amorphous indium gallium oxide with an atomic In:Ga ratio of 1:5, O atom (neighbours Ga at 1.85 Å (which has 4 O), Ga at 1.91 Å (4 O), Ga at 1.96 Å (4 O); 2.23 Å from the defect) at an O vacancy (charge +2; the missing O was bonded to 3 Ga; nearest metals Ga at 1.8 Å, Ga at 2.3 Å, Ga at 2.4 Å, Ga at 2.5 Å and In at 3.5 Å) by LAK with a full core hole on r²SCAN geometries (remark: such values missed their lab check; a learned potential made the glass) => defect-induced shift of the same atom's O K-edge onset 0.23 eV, O K-edge absorption centroid shift relative to the same atom without the defect -0.17 eV
Ni(CH2CHCH2)2 on Si-terminated NiSi2(111) with 15.6 Ni atoms per nm² preadsorbed, in-plane cell area 1.15 nm² by rev-vdW-DF2 (remark: an adsorbed state may be short-lived) => minimum Ni-Ni bond length between adsorbate and surface 2.41 Å, d_min(Ni–Si), adsorbate Ni to surface Si 2.61 Å, d_min(C–Ni), adsorbate C to surface Ni 2.03 Å, max. C-C bond length (adsorbate) 1.48 Å, maximum Ni-C bond length within the adsorbate 2.20 Å, adsorbate Ni–H bond length 1.77 Å
2H-phase WS2 (P63/mmc) with 1% Cl-for-S substitution (dopant concentration 3.7×10²⁰ cm⁻³), no SOC, bulk layered, periodic neutral dopants at the undoped r2SCAN+rVV10 lattice constants, m site by TASK on r²SCAN+rVV10 geometries (remark: not checked against measurements; another form is close in energy, and other methods may prefer it) => calculated mean in-gap impurity-band position ⟨E_IB⟩ − E_VBM (majority spin) 0.81 eV, calculated lower edge of the majority-spin in-gap impurity band relative to the VBM 0.79 eV, calculated highest energy of the dopant-induced gap band in the majority spin channel with respect to the VBM 0.83 eV, fractional occupation of the majority-spin impurity band in the band gap 100 %, Cl contribution to the majority-spin impurity band in the band gap 11 %, projection of the spin-up (majority) in-gap impurity band onto the atoms adjacent to Cl 60 %
α-quartz SiO2 in P3221, P on Si's site next to interstitial H, net spin 1 μB at charge +1 and 0 μB at charge 0, in a metastable form at charge +1 by HISS (remark: one charge is never the lowest (negative U)) => mass-weighted lattice relaxation ΔQ between the +1 and 0 charge states 4.47 amu^½ Å, largest atomic displacement between the +1 and 0 charge states 0.78 Å
m-ZrO2, defect pair of a Hf-on-Zr substitution and H at an interstitial site, charge state +1 by r²SCAN (remark: such values missed their lab check) => defect-induced change in the 1s binding energy of one oxygen atom 5.3 Å from the center of the defect (initial-state model, relative to the perfect crystal) 0.31 eV
alpha-Al2O3, Re-on-Al substitution, -1 charge state, S = 1/2, symmetry close to C1 by DD-PBE0 on HSE06 geometries => total spin population on the Al atoms 0.02 electrons, total spin population on the O atoms 0.19 electrons, total spin population on the Re atoms 0.78 electrons
bare a-HfO2, S atom (in C2H5S; bonded to C, and to Hf of the surface) of reacted EtSH (split into C2H5S (on Hf) and H (on O)), adsorbate coverage of 0.84 per nm² by r²SCAN ΔSCF on r²SCAN+rVV10 geometries (remark: its lab check passed, but had no case like this; one small patch, and a learned potential made the glass; other products may be lower) => E_B(S 2p3/2) (adsorbate-free surface E_vac = 0, calibrated to one experimental line) 166.43 eV
wurtzite AlN in P63mc, Os-on-Al substitution, net spin moment: 1 μB for charge +2, 0 μB for charge +1 by r²SCAN (remark: the carrier changes its orbital on the way; from an extrapolated curve; such barriers missed their lab check, and real ones can be far lower) => classical hole-capture energy barrier from the crossing of the configuration-coordinate curves, initial charge +1 0.05 eV
amorphous gallium zinc oxide with an atomic Ga:Zn ratio of 5:1, O atom (bonded to 3 Ga; 3.00 Å from the defect) at an O vacancy with one H 2.4 Å away (charge -1; as H on metal; the missing O was bonded to 3 Ga; the metals nearest to the vacant site are Ga at 1.5 Å, Ga at 1.7 Å, Ga at 2.1 Å, Ga at 3.1 Å and Zn at 3.4 Å) by r²SCAN (remark: not checked against measurements; a learned potential made the glass; metals trap two of the electrons; without the cell's charged background, about 0.2 eV higher per unit of positive charge; with the core hole its sign may differ) => initial-state O 1s core-level binding energy shift relative to the O average in the defect-free film -0.36 eV, ΔE_B(O 1s, initial state) with respect to the same site in the defect-free cell -0.26 eV
otherwise clean InAs(110) surface, reaction AsH2* → AsH* + H* (decomposition of an adsorbed fragment; the group's H moves to a surface As atom that is three or more bonds from its site) at two bonded surface atoms (In-AsH2 and As-H), A = 1.57 nm² per surface cell by HSE06-D3(BJ)//r²SCAN+rVV10 (remark: not checked against measurements; the surface rearranged as it relaxed) => energy of reaction 0.89 eV, reaction energy for forming the product at the most favourable site found 1.47 eV
amorphous indium gallium oxide with an atomic In:Ga ratio of 2:1, O atom (neighbours Ga at 1.91 Å (which has 4 O), In at 2.12 Å (5 O), In at 2.21 Å (5 O), In at 2.31 Å (6 O); 2.32 Å from the defect) at an O vacancy (charge 0; the missing O was bonded to 4 In; nearest metals In at 1.7 Å, In at 1.9 Å, In at 2.3 Å, In at 2.4 Å and Ga at 3.5 Å) by r²SCAN with a full core hole (remark: such values missed their lab check; a learned potential made the glass; it may ionize in a larger cell) => defect-induced shift of the same atom's O K-edge onset -0.81 eV, O K-edge absorption centroid shift relative to the same atom without the defect -0.17 eV
bromine-passivated Si(100)-2×1 surface with one bromine atom on each dimer atom, etch step (*Si)2(*SiBr)SiBr + H2O(g) → (*Si)2SiBr(OH) + *SiHBr (H2O breaking the Si-Si dimer bond), simulation cell of 1.18 nm² by r²SCAN+rVV10 => zero-point energy term ΔZPE in the reaction barrier from the adsorbed state -0.11 eV, ZPE(adsorbed reactant state) − ZPE(separated reactants) 0.05 eV
Mg-doped monoclinic Hf0.5Zr0.5O2 (P21/c) with Mg on 6.25% of cation sites and charge-compensating vacancies on 3.12% of O sites, polar-phase (111) in-plane lattice, ε_∥ = -2%, this phase in its lowest-energy epitaxial orientation, single quasirandom Hf15Zr15Mg2O62 supercell by PBEsol (remark: not checked against measurements; the monoclinic phase is strongly distorted) => average low-frequency dielectric constant at constant strain 22.0, ε_zz(0) at fixed strain, z along the film normal, long axis ≈55° and twofold axis ≈55° from z, z within its acute angle 21.6, average high-frequency dielectric constant ε_∞ 5.00, smallest principal component of the clamped static dielectric tensor 17.5, intermediate principal static κ at fixed strain 21.7, largest principal static dielectric constant at fixed strain 26.7
interstitial fluorine in amorphous Ga2O3, site mean by r²SCAN + transition-state theory (remark: a learned potential made the glass; not checked against measurements; a lower hop is often missed; one hop doesn't show how mobile it is) => log10 ν for the lowest-barrier F move to another site, ν in s⁻¹, q = -1, at 100 °C -0.8, log10 ν for the lowest-barrier F move to another site, ν in s⁻¹, q = -1, at 250 °C 3.1, log10 ν for the lowest-barrier F move to another site, ν in s⁻¹, q = -1, at 400 °C 5.3
wurtzite GaN, defect pair of a Fe-on-Ga substitution and a native N interstitial, lowest-energy structure taken separately for each charge by HSE06 (remark: not checked against measurements) => change in charged-state formation energy at E_F = VBM, q = -1, hydrostatic ΔV/V = -1.5% 194 meV, change in charged-state formation energy at E_F = VBM, q = -1, hydrostatic ΔV/V = +1.5% -191 meV, change in defect formation energy at -2% biaxial strain in the (001) plane for charge state -1, with the Fermi level at the VBM 390 meV, change in defect formation energy at +2% biaxial strain in the (001) plane for charge state -1, with the Fermi level at the VBM -523 meV, ΔE_form (-1% strain, uniaxial stress ∥ [100], q = -1, E_F at VBM, most stable orientation) 11 meV, ΔE_form (+1% strain, uniaxial stress ∥ [100], q = -1, E_F at VBM, most stable orientation) -137 meV
gaseous SeO(OH), name: hydroxooxoselenium by G0W0@ωB97X-D3(BJ)//ωB97X-D3(BJ) (remark: not checked against measurements) => binding energy of occupied level 13, counted from the highest, with levels of like energy grouped 22.2 eV, binding energy of occupied level 14, counted from the highest, with levels of like energy grouped 30.1 eV, binding energy of occupied level 15, counted from the highest, with levels of like energy grouped 30.8 eV, binding energy of occupied level 16, counted from the highest, with levels of like energy grouped 32.6 eV
amorphous indium gallium zinc oxide with an atomic ratio of In:Ga:Zn = 2:1:3, In atom (bonded to 6 O; 3.04 Å from the defect) at interstitial H (charge -1; as a hydroxyl; nearest metals Ga at 2.3 Å, In at 2.7 Å, Zn at 2.7 Å, In at 2.9 Å and In at 3.0 Å) by r²SCAN (remark: such values missed their lab check, which had only other elements; a learned potential made the glass; the structure isn't a minimum in HSE06; it may ionize in a larger cell; metals trap two of the electrons, and in HSE06 such forms are almost never as stable as charge +1) => C_Q (e²qQ/h) of ¹¹⁵In -152 MHz, η (EFG) 0.76
ZnGaInO4 in P2/m, defect pair of a W-on-In substitution and a Zn antisite on the Ga site, Ga/Zn order: rows, net charge: +1, spin: 1/2, site: In (6 O, d_avg = 2.19 Å), approx. point group: C1 by DD-PBE0 on HSE06 geometries => total spin population on the Ga atoms 0.01 electrons, total spin population on the In atoms 0.03 electrons, total spin population on the O atoms 0.19 electrons, total spin population on the W atoms 0.77 electrons, total spin population on the Zn atoms 0.01 electrons
amorphous In-Ga oxide (In:Ga = 1:1), In atom (with a share of the trapped electrons; neighbours O at 2.11, 2.14, 2.28, 2.29 and 2.47 Å; nearest metal Ga at 2.69 Å; 2.0 Å from the defect) at an O vacancy holding one H (charge -1; as H on metal; the missing O was bonded to 3 In and 1 Ga; nearest metals Ga at 1.7 Å, In at 2.0 Å, In at 2.4 Å, In at 2.7 Å and In at 2.9 Å) by HSE06 ΔSCF on r²SCAN geometries (remark: not checked against measurements; a learned potential made the glass; the structure isn't a minimum in HSE06; it may ionize in a larger cell; metals trap two of the electrons, and in HSE06 such forms are almost never as stable as charge +1; without the cell's charged background, about 0.2 eV higher per unit of positive charge) => indium 3d core-level binding energy minus its mean value in the film without defects -1.00 eV
R3m InGaZnO4 with 11.1% of the In atoms replaced by B (1.4×10²¹ cm⁻³), host crystal with unmixed Ga and Zn layers at its undoped r2SCAN lattice constants, regularly spaced neutral dopants on sites with mirror symmetry only, without spin-orbit effects by r²SCAN (remark: not checked against measurements; another form is close in energy, and other methods may prefer it) => host-band free-carrier count per dopant 0.00
isolated Ti adatom at the A step of stepped Hf(0001) (square microfacet) by transition-state theory on RPBE with PBEsol's prefactor (remark: the same calculation in r2SCAN+rVV10 missed its lab check on barriers; the slab's magnetism may be an artefact) => k_terrace per path for hopping (T = 25 °C) 3.7e+10 s⁻¹, k_terrace per path for hopping (T = 100 °C) 8.1e+10 s⁻¹
the reaction Hhfac* → hfac* + H* on Al/Cu-terminated θ-CuAl2(101), Hhfac: hexafluoroacetylacetone (enol), hfac: hexafluoroacetylacetonate by RPBE//rev-vdW-DF2 (remark: the surface itself rearranges) => activation energy (E_a) relative to the adsorbed reactant state 0.96 eV, E_a,app (from the gas-phase reactant) 0.53 eV
HfO2:(La,F) in the polar Pca2₁ phase, 12.5% cation-site La and 6.25% anion-site F, zero external stress, random alloy modelled by one Hf28La4O60F4 SQS by HSE06 (remark: not checked against measurements) => calculated E_gap (counting any defect levels) 5.93 eV
bare (111)-oriented iridium surface, C atom (in C5H7CuO2; bonded to O and 2 C; one of 2 alike) of the adsorbed product of the step Cu(acac)2 → Cu(acac)* + acac*, adsorbate coverage of 0.98 per nm² by r²SCAN ΔSCF on r²SCAN+rVV10 geometries (remark: not checked against measurements; the product may have lower forms) => carbon 1s chemical shift (initial-state part, relative to carbon bonded to 4 H in CH4 vapour, after adding the work function of the surface without adsorbates) 4.21 eV
dimer-reconstructed Ge(100)-(2×1) surface with each dimer atom capped by one I, etch step (*Ge)2(*GeI)GeI + Br(g) → (*Ge)2GeIBr + *GeI• (Br• breaking the Ge-Ge dimer bond), surface area of 1.28 nm² per cell by r²SCAN+rVV10 (remark: not checked against measurements; other bonds change too; without the halogen atom's spin-orbit coupling) => minimum ΔE_rxn over the sites sampled (separated reactants → product) -0.89 eV
AbbA/CaaC/AccA/CbbC-stacked 4-layer GaS, site order: bottom to top, uppercase = anion by r²SCAN+rVV10 (remark: not checked against measurements) => proportion of the conduction-band-edge state localised in layer 1 from the bottom 9 %, proportion of the conduction-band-edge state localised in layer 2 from the bottom 41 %, proportion of the conduction-band-edge state localised in layer 3 from the bottom 41 %, proportion of the conduction-band-edge state localised in layer 4 from the bottom 9 %
amorphous indium gallium zinc oxide with an atomic ratio of In:Ga:Zn = 5:1:3, O atom (bonded to 2 In and 1 Ga; 3.39 Å from the defect) at an O vacancy (charge +2; the missing O was bonded to 2 In and 2 Zn; nearest metals In at 2.3 Å, In at 2.5 Å, Zn at 2.5 Å, Zn at 2.7 Å and Zn at 2.8 Å) by r²SCAN (remark: not checked against measurements; a learned potential made the glass; includes a lasting rearrangement of the glass; without the cell's charged background, about 0.2 eV higher per unit of positive charge; with the core hole its sign may differ) => initial-state O 1s core-level binding energy shift relative to the O average in the defect-free film -0.01 eV, ΔE_B(O 1s, initial state) with respect to the same site in the defect-free cell 0.29 eV
metal-ferroelectric-metal stack of (111)-oriented Pca2_1 Hf0.5Zr0.5O2 and Ir(111) electrodes at zero bias, film thickness 10 cation planes, chemically ordered alloy, face-centered cubic iridium strained in-plane to match the film, atomically sharp interfaces, single-domain state, P measured from cubic fluorite by r²SCAN+rVV10 (remark: the same calculation in HSE06 missed its lab check) => electron barrier height for polarization directed away from the interface 2.16 eV, electron Schottky barrier height with polarization pointing toward the interface 2.31 eV, φ_Bp at the interface where P points from the electrode into the film 2.42 eV, hole Schottky barrier height with polarization pointing toward the interface 2.28 eV
Si0.5Ge0.5(100), with OH on each dimer's Si and H on its Ge, on alternate sides of the row, F atom (bonded to Si of the surface) of reacted XeF2 (split into Xe (with no bond to the surface), F (on Ge) and F (on Si)), coverage 0.82 per nm² by r²SCAN+rVV10 (remark: one random arrangement of the alloy; other products may be lower) => length of the F-Si bond to the substrate 1.61 Å, vertical offset Δz from the highest non-H atom of the pre-adsorption surface -0.5 Å
Mg segregant at the Ta-terminated Mo(110)/WC-type TaN(0001) coincidence interface, one impurity atom per 1.05 nm², near-coincidence match of 15:14 surface cells, in-plane rotation 0.4°, misfit accommodated by straining TaN 1.4% and -0.7% by RPBE (remark: not checked against measurements; an idealized interface, with no sites tried inside the TaN) => impurity segregation energy from substitutional solution in bulk molybdenum, energetically most favourable site (negative if bound) -0.03 eV
amorphous phase of LaAlO3, reaction Al-O + H2S → Al-SH + H-O of one molecule with one Al-O bond, at a representative 1.78 Å Al–O bond, attacked Al coordinated by 4 O, leaving O by 2 Al and 2 La at 95°, 100° and 135° to the bond by r²SCAN+rVV10 (remark: a learned potential made the glass; other bonds change too; the molecule falls apart with no barrier; includes a lasting rearrangement of the glass) => zero-point energy correction to the reaction energy (relative to the free gas and the empty glass) 0.17 eV
amorphous indium gallium zinc oxide with an atomic ratio of In:Ga:Zn = 5:1:6, O atom (of a hydroxyl; neighbours In at 2.12 Å (which has 5 O), In at 2.14 Å (5 O), In at 2.63 Å (6 O); H at 0.991 Å; 0.99 Å from the defect) at interstitial H (charge +1; as a hydroxyl; nearest metals Ga at 2.6 Å, In at 2.7 Å, In at 2.8 Å, In at 2.9 Å and Zn at 3.3 Å), broadening = 1 eV, energy calibrated to expt. ZnO peak by r²SCAN with half a core hole (remark: such values missed their lab check; a learned potential made the glass) => photon energy at which the O K-edge absorption cross section first reaches 0.25 Mb 533.13 eV, O K-edge absorption centroid position in the 528–548 eV window 539.84 eV, position of the 1st of 4 absorption peaks at the O K edge 534.6 eV, energy of the 2nd of 4 maxima in the oxygen K-edge X-ray absorption spectrum 539.9 eV, energy of the 3rd of 4 absorption maxima at the oxygen K edge 544.8 eV, O K-edge XAS peak position (4th of 4 peaks) 547.1 eV